crystal & symmetry & case & method & remark & result \\
\hline
Ag1 Au1 Ga2 Zr8 & P422, No. 89 & - & r²SCAN & doubtful: the k-mesh, or the interpolation on it, may be too coarse & maximum zone-centre vibrational frequency of the computational cell 234.6 cm⁻¹ \\
Ba2SrNiO4 & C2/c & - & r²SCAN & - & maximum zone-centre vibrational frequency of the computational cell 622.5 cm⁻¹; largest local magnetic moment (spin contribution) 1.371 μ_B; excess enthalpy over a mechanical mixture of R-3c Ba$_3$NiO$_4$ and R-3c Sr$_3$NiO$_4$ 18.12 meV per atom \\
O2 Sr1 & Pna2$_1$, No. 33 & cell parameters taken from CaO$_2$ & CAM-B3LYP & - & maximum zone-centre vibrational frequency of the computational cell 1065 cm⁻¹ \\
Cu2ZnICl3 & Cm & - & r²SCAN & - & maximum zone-centre vibrational frequency of the computational cell 264.9 cm⁻¹; excess enthalpy over a mechanical mixture of P-42m Cu$_2$ZnI$_4$ and P-42m Cu$_2$ZnCl$_4$ 10.66 meV per atom \\
Sn2SSe & Cm & - & r²SCAN & doubtful: the cell's symmetry or starting geometry may have kept it from a lower structure & maximum zone-centre vibrational frequency of the computational cell 195.9 cm⁻¹ \\
Al4 Cu4 Mo3 V1 & I4mm, No. 107 & - & PET-MAD-S 1.6 (machine-learned potential) & - & maximum zone-centre vibrational frequency of the computational cell 318.0 cm⁻¹; excess enthalpy over a mechanical mixture of P4/nmm VCuAl and P4/nmm MoCuAl -3.428 meV per atom \\
ordered HgTe$_{0.25}$Se$_{0.75}$ & Pm, No. 6 & - & r2SCAN+D3(BJ) & - & maximum zone-centre vibrational frequency of the computational cell 188.9 cm⁻¹; excess enthalpy over a mechanical mixture of Pnma HgSe and Pnma HgTe 6.960 meV per atom \\
RbK2Ag3Sb2 & R-3m & - & r²SCAN & - & maximum zone-centre vibrational frequency of the computational cell 200.0 cm⁻¹; excess enthalpy over a mechanical mixture of R-3m K$_3$Ag$_3$Sb$_2$ and R-3m Rb$_3$Ag$_3$Sb$_2$ -12.79 meV per atom \\
O2 Sn1 & C2/m, No. 12 & - & GGA-PBEsol & - & maximum zone-centre vibrational frequency of the computational cell 729.5 cm⁻¹ \\
ordered CaMgSn$_{0.5}$Ge$_{0.5}$ & Imma, No. 74 & - & r²SCAN & - & maximum zone-centre vibrational frequency of the computational cell 292.6 cm⁻¹; excess enthalpy over a mechanical mixture of P4/nmm CaMgSn and P4/nmm CaMgGe 14.58 meV per atom \\
YTaAs & I4/mmm & - & GGA-PBEsol & - & maximum zone-centre vibrational frequency of the computational cell 225.4 cm⁻¹ \\
Au1 Ga1 Hf1 & F-43m, No. 216 & - & GGA-PBEsol & - & maximum zone-centre vibrational frequency of the computational cell 192.4 cm⁻¹ \\
In2 Mg1 S1 Se1 Te2 & P1, No. 1 & - & r²SCAN & - & maximum zone-centre vibrational frequency of the computational cell 315.1 cm⁻¹; excess enthalpy over a mechanical mixture of C2 MgIn$_2$Se$_2$Te$_2$ and C2 MgIn$_2$S$_2$Te$_2$ 0.280 meV per atom \\
cubic double perovskite Sr$_2$MnTeO$_6$ & - & - & r²SCAN & not the ground state & maximum zone-centre vibrational frequency of the computational cell 710.8 cm⁻¹; largest local magnetic moment (spin contribution) 4.277 μ_B \\
Mo3WO8 & Pm-3m & - & SevenNet-l3i5 (machine-learned potential) & - & maximum zone-centre vibrational frequency of the computational cell 650.1 cm⁻¹ \\
Ga2 Ge1 Se1 & I-42d, No. 122 & - & HSE & - & maximum zone-centre vibrational frequency of the computational cell 297.6 cm⁻¹ \\